Calculated properties

RhTeBr (C2/m)
functional: rev-vdW-DF2
formation energy: -0.5 eV per atom

CaMn2Bi2 (P-3m1)
functional: HSE06
remark: not the ground state
calculated band gap: 0.0 eV

barium cuprate (BaCuO2) (P4/nmm)
functional: r²SCAN
spin polarisation near the Fermi level: -85.30 %

W2MoCo3 (Pmm2), P = 3 GPa
functional: rev-vdW-DF2
density of states within about 0.2 eV of the Fermi level: 1.151 states/eV per atom

Zn2Ge3O8 (C2/m)
functional: r²SCAN
remark: doubtful
hole mass (harmonic mean over directions): 1.602 m_e

PdSe2 (Pnnm), on the lattice of NiSe2
functional: HSE06
density of states within about 0.2 eV of the Fermi level: 0.391 states/eV per atom

Ba2FePtO6 (Fm-3m), (110) plane strained biaxially by +1.6%
functional: r²SCAN
volume: 13 Å³ per atom

C6H6IP (P21/m), at 1 GPa
functional: PET-OMat-S+D3(BJ) (machine-learned potential)
volume: 12 Å³ per atom

C2N2O6S2 (C2/c)
functional: HSE06+D3(BJ)
volume: 13 Å³ per atom

Zr2PtPdGa2 (P-6m2)
functional: PBEsol
density of states within about 0.2 eV of the Fermi level: 0.527 states/eV per atom

CoPtNi (P3m1), (11-20) plane strained biaxially by -1.5%
functional: r²SCAN
magnetic moment: 1.0 μB per atom

NaGe6 (Cmcm)
functional: r²SCAN
volume: 22 Å³ per atom

Sn2Si4C3Ge3 (Pmm2), (010) plane strained biaxially by -1%
functional: AM05
density of states within about 0.4 eV of the Fermi level: 0.063 states/eV per atom

Ba5Hg (C2/m)
functional: PET-OMat-S (machine-learned potential)
formation energy: -0.2 eV per atom

MgIr2O6 (P-421m)
functional: r²SCAN
volume: 11 Å³ per atom

GaSCl (P3m1)
functional: r²SCAN
calculated smallest direct gap: 3.101 eV